First-principles data

Calculations on siegenite (Ni2CoS4) with r2SCAN meta-GGA yield a magnetization M of 0.10 Bohr magnetons per atom.
Calculations on Yb2OsB6 (space group No. 55) with r2SCAN meta-GGA yield a magnetization M of 0.00 Bohr magnetons per atom.
With r²SCAN+U, we obtain for Cs3Cd2PuCl9 (space group P-3m1) a magnetization M of 0.00 Bohr magnetons per atom.
Calculations on Hf2NiCu3 (space group No. 99) with r2SCAN meta-GGA yield a magnetization M of 0.04 Bohr magnetons per atom.
Calculations on Li5Mn2Fe3O10 (space group P-1) with r²SCAN+U yield a magnetization M of 0.00 Bohr magnetons per atom.
Calculations on RbAgCuCl5 (space group C2/c) with r²SCAN+U+rVV10 yield a magnetization M of 0.00 Bohr magnetons per atom.
Calculations on VMoPd (space group No. 129) with r2SCAN meta-GGA yield a magnetization M of 0.08 Bohr magnetons per atom.
Calculations on Y2Cu (space group No. 12) with r2SCAN meta-GGA yield a magnetization M of 0.24 Bohr magnetons per atom.
With r²SCAN+rVV10, we obtain for RbTl2CuCl5 (space group No. 140) a magnetization M of 0.11 Bohr magnetons per atom.
With r²SCAN+U, we obtain for BaFe4Sb2O12 (space group I4/m) a magnetization M of 0.00 Bohr magnetons per atom.
Calculations on TlMnSn2Cl8 (space group No. 2) with r²SCAN+U+rVV10 yield a magnetization M of 0.33 Bohr magnetons per atom.
With r2SCAN meta-GGA, we obtain for U2W2C3 (space group No. 12) a magnetization M of 0.00 Bohr magnetons per atom.
With r2SCAN meta-GGA, we obtain for MnPtAu2 (space group P4/mmm) a magnetization M of 0.00 Bohr magnetons per atom.
Calculations on NiRhTaO6 (space group No. 102) with r²SCAN+U yield a magnetization M of 0.00 Bohr magnetons per atom.
With r2SCAN meta-GGA, we obtain for Y2Co2Al (space group No. 15) a magnetization M of 0.00 Bohr magnetons per atom.
With r²SCAN+U, we obtain for Mg3Ni5O8 (space group No. 166) a magnetization M of 0.38 Bohr magnetons per atom.
Calculations on Y2NiIr3Ge4 (space group No. 115) with r2SCAN meta-GGA yield a magnetization M of 0.05 Bohr magnetons per atom.
With r²SCAN+rVV10, we obtain for C14H14N2NiO5S2 (space group No. 2) a magnetization M of 0.00 Bohr magnetons per atom.
With r2SCAN meta-GGA, we obtain for CaMg14Ti (space group No. 187) a magnetization M of 0.00 Bohr magnetons per atom.
With r2SCAN meta-GGA, we obtain for CoZn2Ga (space group No. 59) a magnetization M of 0.00 Bohr magnetons per atom.
With r2SCAN meta-GGA, we obtain for CoPd2Se2 (space group No. 72) a magnetization M of 0.00 Bohr magnetons per atom.
With r2SCAN meta-GGA, we obtain for Ti3Mo2Si3 (space group No. 38) a magnetization M of 0.05 Bohr magnetons per atom.
Calculations on KCuPuS3 (space group No. 63) with r2SCAN meta-GGA yield a magnetization M of 0.67 Bohr magnetons per atom.
With r²SCAN+U, we obtain for KBe2CrF8 (space group No. 148) a magnetization M of 0.25 Bohr magnetons per atom.
With r2SCAN meta-GGA, we obtain for Ti3VIn2 (space group No. 164) a magnetization M of 0.14 Bohr magnetons per atom.
With r²SCAN+rVV10, we obtain for K3PuZr2Te6 (space group No. 12) a magnetization M of 0.00 Bohr magnetons per atom.
Calculations on Gd4Po3S4 (space group C2/m) with r²SCAN+rVV10 yield a magnetization M of 0.00 Bohr magnetons per atom.
Calculations on Mn2CrF6 (space group No. 136) with r²SCAN+U yield a magnetization M of 0.00 Bohr magnetons per atom.
Calculations on Ca2TiPd3Sb4 (space group P-4m2) with r2SCAN meta-GGA yield a magnetization M of 0.00 Bohr magnetons per atom.
Calculations on Cs2KMn2Cl7 (space group No. 139) with r²SCAN+U+rVV10 yield a magnetization M of 0.00 Bohr magnetons per atom.
Calculations on C22H36CoN6O12 (space group No. 2) with r²SCAN+rVV10 yield a magnetization M of 0.04 Bohr magnetons per atom.
With r²SCAN+U, we obtain for CsTl2UBr6 (space group No. 14) a magnetization M of 0.30 Bohr magnetons per atom.